| crystal | symmetry | method | result |
|---|---|---|---|
| LiCu₃ZrS₄ | P4̄3m, #215 | r2SCAN meta-GGA | nearest neighbours (Zr–S) 2.39 Å; nearest neighbours (Cu–S) 2.41 Å; nearest neighbours (Li–S) 2.45 Å |
| V₃MnFe₂ | Cmmm, #65 | r2SCAN meta-GGA | nearest neighbours (V–Fe) 2.56 Å; nearest neighbours (V–Mn) 2.58 Å |
| Na₃PuO₄ | Cmmm, #65 | r2SCAN+U | nearest neighbours (Pu–O) 1.97 Å; nearest neighbours (Na–O) 2.33 Å |
| Sc₈FeGa₃ | P6₃mc, #186 | r2SCAN meta-GGA | nearest neighbours (Sc–Fe) 2.51 Å; nearest neighbours (Sc–Ga) 2.76 Å |
| SrAg3Se3 | R-3 | r2SCAN+rVV10 | nearest neighbours (Ag–Se) 2.65 Å; nearest neighbours (Sr–Se) 3.08 Å |
| Rb₄CoBr₆ | Cc, #9 | r2SCAN+U+rVV10 | nearest neighbours (Co–Br) 2.38 Å; nearest neighbours (Rb–Br) 3.26 Å |
| Ca₂CoTe₄O₁₀Cl₂ | P1̄, #2 | r2SCAN+U | nearest neighbours (Te–O) 1.84 Å; nearest neighbours (Co–O) 2.02 Å; nearest neighbours (Ca–O) 2.28 Å; nearest neighbours (Co–Cl) 2.54 Å |
| KMnO4 | Pnma | r2SCAN meta-GGA | nearest neighbours (Mn–O) 1.59 Å; nearest neighbours (K–O) 2.76 Å |
| Ac₂AsH₃ | C2/m, #12 | r2SCAN meta-GGA | nearest neighbours (H–H) 2.29 Å; nearest neighbours (Ac–H) 2.40 Å; nearest neighbours (Ac–As) 3.20 Å |
| Ba₃MgPa₂O₉ | P3̄m1, #164 | r2SCAN meta-GGA | nearest neighbours (Pa–O) 2.12 Å; nearest neighbours (Mg–O) 2.13 Å; nearest neighbours (Ba–O) 2.94 Å |
| K4LaPu3O12 | C2/m | r2SCAN+U | nearest neighbours (Pu–O) 1.94 Å; nearest neighbours (La–O) 2.35 Å; nearest neighbours (K–O) 2.86 Å |
| Zr4AuZn5 | C2/m | r2SCAN meta-GGA | nearest neighbours (Zn–Zn) 2.56 Å; nearest neighbours (Au–Zn) 2.70 Å; nearest neighbours (Zr–Zn) 2.72 Å |
| C₁₀H₉AgF₃N₃O₃S | P1̄, #2 | r2SCAN+rVV10 | nearest neighbours (C–H) 1.08 Å; nearest neighbours (C–N) 1.15 Å; nearest neighbours (C–F) 1.34 Å; nearest neighbours (O–S) 1.45 Å; nearest neighbours (Ag–N) 2.16 Å |
| BaSrAgSn | F4̄3m, #216 | r2SCAN meta-GGA | nearest neighbours (Ba–Ag) 3.53 Å; nearest neighbours (Sr–Ag) 3.53 Å; nearest neighbours (Sr–Sn) 3.53 Å |
| YGaTe₂ | R3̄m, #166 | r2SCAN+rVV10 | nearest neighbours (Y–Te) 3.09 Å; nearest neighbours (Ga–Te) 3.18 Å |
| Ni₂ZnGe | P4/mmm, #123 | r2SCAN meta-GGA | nearest neighbours (Ni–Ge) 2.49 Å; nearest neighbours (Ni–Zn) 2.49 Å |